Task: estimate the rigid-ion Morse (force field) result for NiAs-type BaO [P63/mmc] (+2.4% uniaxial strain along [1-100], other dimensions held).
Answer: energy relative to the unstrained cell 2.981 meV/atom and uniaxial stress, positive in tension 1.881 GPa

Q: What does GGA-PBEsol give for F6PbSr [R-3] (remark: doubtful)?
A: The density is 3.955 g/cm³, the lattice constant a is 6.196 Å and the lattice constant c is 15.48 Å.

Q: What does AFQMC give for GeKP [R3m]?
A: The cohesive energy is 3.146 eV/atom.

Q: What does GGA-PBEsol give for MgS2Zn [R3m]?
A: The formation energy is -1.1 eV per atom.

Q: What does r²SCAN give for SrLaNS [R3m]?
A: The density is 5.024 g/cm³, the mean distance to the nearest neighbour is 2.720 Å, the lattice constant a is 3.938 Å, the lattice constant c is 20.13 Å and the mean distance from the Sr site to its 6 nearest neighbours is 2.898 Å.

Q: What does TM give for NbO6Ta2W [R3]?
A: The density of states within about 0.2 eV of the Fermi level is 0.605 states/eV per atom.

Task: estimate the HSE result for AgCu4Pt4Ti [Pmmm].
Answer: density of states within about 0.4 eV of the Fermi level 0.312 states/eV per atom and energy of mixing from Pt4AgCu5 and Pt4AgTi5 in the Pmmm structure -143.3 meV/atom

Task: estimate the r²SCAN result for Cd4HgS3Se2 [Imm2] (remark: without LO-TO splitting).
Answer: highest zone-center phonon frequency 282 cm⁻¹

Q: What does optB88-vdW give for Ge2HfLa2Zr [C2/m] (remark: doubtful: it includes the strain energy of another functional's geometry)?
A: The energy of mixing from LaZrGe and LaHfGe in the I4/mmm structure is 0.321 meV/atom.

Q: What does r²SCAN give for MgGeN2 [R-3m] (-3% biaxial strain in the (10-10) plane, other dimensions held)?
A: The mean distance to the nearest neighbour is 2.025 Å, the shortest distance from Mg to its first shell of neighbours is 2.129 Å and the longest distance from Mg to its first shell of neighbours is 2.146 Å.

Task: estimate the EV93 result for Br8HfTh [I-4m2].
Answer: hole mass (harmonic mean over directions) 0.933 m_e

Q: What does r2SCAN+D3(BJ) give for AgPd [Fddd]?
A: The volume is 16 Å³ per atom.